Simulation summary

Q: What does r2SCAN give for a (10-11) slab of double perovskite GeLa2MgO6 (terminated by a half-occupied layer of Mg over O)?
A: The offset of occupied surface levels above the VB edge is 0.11 eV, the unoccupied surface-state position below the conduction band edge is 1.90 eV and the half the trace of the surface stress tensor (tensile positive) is -0.9 N/m.

Task: estimate the r²SCAN+rVV10 result for a (100) slab of alpha-Cl2Hg3S2 in I213 (terminated by a half-occupied layer of Cl over a half-occupied layer of Hg, a half-occupied layer of Cl and Hg).
Answer: offset of occupied surface levels above the VB edge 0.61 eV and half the trace of the surface stress tensor (tensile positive) -0.1 N/m

Q: What does r²SCAN with HSE06 band edges give for a Li-for-Zn substitution in wurtz-stannite Cu2S4SiZn?
A: The (0/-1) defect level above the top of the valence band is 0.16 eV and the (0/-1) defect level below the bottom of the conduction band is 2.51 eV.

Task: estimate the r²SCAN with HSE06 band edges result for O vacancy in zircon-type ScAsO4 in I41/amd (in the growth that favours it most) (remark: further charges may be stable).
Answer: energy of defect formation with the Fermi level at the gap centre 0.63 eV

Q: What does HSE06 give for a (11-1) slab of Cu2HgSSiTe3 in Cm (terminated by a half-occupied layer of Hg over Te, from the bulk band edges)?
A: The valence band maximum below the vacuum level is 4.8 eV.

Q: What does r2SCAN give for a neutral vacancy on the Ba sublattice in stillwellite-type AsBBaO5 (Ba-rich)?
A: The formation energy before geometry optimization is 11.97 eV.

Q: What does HSE06 give for a C-for-N substitution in CuAu-ordered AlGaN2 in P-4m2?
A: The (+1/0) defect level above the top of the valence band is 0.48 eV, the (+1/0) defect level below the bottom of the conduction band is 3.69 eV, the (0/-1) defect level above the top of the valence band is 1.33 eV and the (0/-1) defect level below the bottom of the conduction band is 2.84 eV.

Q: What does r2SCAN give for a (101) slab of tetragonal double perovskite GaO6SbSr2 (terminated by a half-occupied layer of Ga over O, from the bulk band edges)?
A: The valence band maximum below the vacuum level is 5.1 eV.

Task: estimate the r²SCAN with HSE06 band edges result for a native Sr interstitial in δ′-O3SiSr (remark: further charges may be stable).
Answer: (+2/+1) defect level above the top of the valence band 4.88 eV, (+2/+1) defect level below the bottom of the conduction band 1.62 eV, (+1/0) defect level above the top of the valence band 4.88 eV and (+1/0) defect level below the bottom of the conduction band 1.62 eV

Task: estimate the r²SCAN+rVV10 with HSE06 band edges result for an I-for-Se substitution in AgBiP2Se6 in R-3 (site 18f at 0.0 0.37 0.63) (remark: further charges may be stable).
Answer: E_ZPL (hole capture, initial charge -1) 1.06 eV, reorganization energy for hole capture by the q = -1 defect 0.46 eV, average phonon energy ⟨ħω⟩ for hole trapping at a defect of charge -1 14 meV, Huang–Rhys factor (lower bound) for hole capture in the -1 charge state 32.4, classical hole capture barrier (q = -1) 0.20 eV and free-to-bound emission peak (radiative hole capture, initial q = -1) 0.60 eV

Q: What does r2SCAN give for an excess electron self-trapped as a small polaron in AlNbO8Sr4 in P21/c?
A: The polaron self-trapping energy is 0.65 eV.

Task: estimate the r2SCAN result for a (110) slab of B2Mo2Ru in Pnnm (terminated by Ru over Mo).
Answer: half the trace of the surface stress tensor (tensile positive) 2.2 N/m